Calculated properties

Mo2SSeTe2 in R3m, No. 160 (+2.4% biaxial strain in the (0001) plane) was studied in r2SCAN+rVV10, where its calculated Eg^dir equals 0.816 eV.
Within GGA-PBEsol, CaCdOSe in P63mc is found to have a calculated Eg^dir of 1.082 eV.
Within HSE06, Cd2ZnS3 in Cmc21, No. 36 is found to have a calculated Eg^dir of 2.470 eV.
LiBiSSe in R3m, No. 160 was studied in GW (G0W0 from r2SCAN), where its calculated Eg^dir equals 1.941 eV.
In2Sb2S3Se3 in R3m (+2% biaxial strain in the (0001) plane, other dimensions held) was studied in vdW-DF-cx, where its calculated Eg^dir equals 1.172 eV.
Within HSE06, Li2O in Pnma is found to have a calculated Eg^dir of 7.509 eV.
NbIrSi in F-43m (on the lattice of NbIrGe) was studied in HSE06, where its calculated Eg^dir equals 1.779 eV.
Within GLLB-SC, β-Ga2O3 (-2.4% uniaxial strain along [100], other dimensions held) is found to have a calculated Eg^dir of 4.753 eV. In the lab, unstrained Ga2O3 (β, C2/m) shows a smallest direct gap of 4.9 eV (ARPES).
Within LAK, Mg2ZnO3 in P42/mmc is found to have a calculated Eg^dir of 2.367 eV.
Within GGA-PBEsol, RbLaSTe in R3m, No. 160 is found to have a calculated Eg^dir of 2.060 eV.
Within HSE06, Cu2GaBTe4 in I-4, No. 82 (+0.5% uniaxial strain along [100]) is found to have a calculated Eg^dir of 1.840 eV.
Within HSE06+D3(BJ), HfSSe in P3m1, No. 156 (-4.5% biaxial strain in the (0001) plane, other dimensions held) is found to have a calculated Eg^dir of 1.881 eV.
Within r²SCAN, Ag2CdGeS4 in I-4, No. 82 is found to have a calculated Eg^dir of 1.258 eV. Measurements on Ag2CdGeS4 (orthorhombic, Pna2_1, Pna21) find a band gap of 2.32 eV.
Within r2SCANh, AcScTeO6 in P312, No. 149 (-2% uniaxial strain along [0001]) is found to have a calculated Eg^dir of 4.622 eV, a strain energy of 2.136 meV per atom and an axial stress under uniaxial loading (tensile positive) of -2.306 GPa.
Within r²SCAN, Ba3SrTa2O9 in P-3m1 (+2.4% biaxial strain in the (10-10) plane) is found to have a calculated Eg^dir of 3.970 eV.
Within MVS, LuNbO4 in P21/c, No. 14 is found to have a calculated Eg^dir of 2.648 eV.